Calculated properties

## hexagonal MgHf2C (P6_3/mmc, hexagonal), cadmium incorporated on the magnesium sublattice (Cd(Mg)), substituted fraction x = 1/8
LDA results
electronic density of states near the Fermi level (within about 0.4 eV): 0.656 states/eV per atom

## tetragonal SrRhGeSi2 (I4mm, tetragonal), neutral germanium vacancy (V(Ge)), 25 atoms per supercell
HSE12 results
electronic density of states near the Fermi level (within about 0.4 eV): 0.312 states/eV per atom

## trigonal Nb2SiSTe (P3m1, trigonal)
SCAN+rVV10 results
electronic density of states near the Fermi level (within about 0.4 eV): 0.357 states/eV per atom

## monoclinic CuCrO4 (C2/c, monoclinic)
HSE06 results
electronic density of states near the Fermi level (within about 0.4 eV): 0.192 states/eV per atom

## tetragonal VMoPt14 (P4/mmm, tetragonal)
MGGAC results
electronic density of states near the Fermi level (within about 0.4 eV): 0.955 states/eV per atom
spin polarisation near the Fermi level: 13.77 %
maximum local spin moment: 1.608 μB

## Ca5Ir3O12 (P-62m), Ga substituting for Ca (6-fold site), 1 in 10
PBEsol results
electronic density of states near the Fermi level (within about 0.4 eV): 0.531 states/eV per atom

## trigonal Zr6CuGa2 (P31m, trigonal), tin incorporated on the gallium sublattice (Sn(Ga)), substituted fraction x = 1/12
PBEsol results
electronic density of states near the Fermi level (within about 0.4 eV): 1.113 states/eV per atom

## B2 RuAl, rhodium incorporated on the ruthenium sublattice (Rh(Ru)), substituted fraction x = 1/16
LDA results
electronic density of states near the Fermi level (within about 0.4 eV): 0.731 states/eV per atom

## In3AlN3As (Pm), P substituting for As, 1 in 4
PBEsol results
remark: doubtful: the cells may differ in a second way, such as a distortion that only some of them made, so their differences needn't come from the stated change
electronic density of states near the Fermi level (within about 0.4 eV): 0.111 states/eV per atom

## tetragonal Nb5Mn (P4/mmm, tetragonal), neutral manganese vacancy (V(Mn)), 24 atoms per supercell
HSE06 results
electronic density of states near the Fermi level (within about 0.4 eV): 0.879 states/eV per atom

## Y3ZrO (R-3m), W substituting for Zr, 1 in 7
r2SCAN+D3(BJ)-ATM results
electronic density of states near the Fermi level (within about 0.4 eV): 1.082 states/eV per atom

## monoclinic Mg2ScZn9 (C2/m, monoclinic)
TM results
electronic density of states near the Fermi level (within about 0.4 eV): 0.340 states/eV per atom

## trigonal WSi2C3 (P3m1, trigonal), neutral carbon vacancy (V(C)) (next to 3 Si and 1 W), 24 atoms per supercell
HSE06 results
electronic density of states near the Fermi level (within about 0.4 eV): 0.255 states/eV per atom

## tetragonal ZrTiPd2Cu2Al2 (P-4m2, tetragonal), neutral titanium-on-zirconium antisite (Ti(Zr)), 32 atoms per supercell
HSE06 results
electronic density of states near the Fermi level (within about 0.4 eV): 0.345 states/eV per atom

## Ta4AlC3 (P63/mmc), Ti substituting for Ta (6-fold site), 12.5% Ti
LDA results
electronic density of states near the Fermi level (within about 0.4 eV): 0.252 states/eV per atom

## InGaSn2 (P4/mmm)
r2SCAN+D3(BJ)-ATM results
remark: doubtful: the k-mesh, or the interpolation on it, may be too coarse
electronic density of states near the Fermi level (within about 0.4 eV): 0.374 states/eV per atom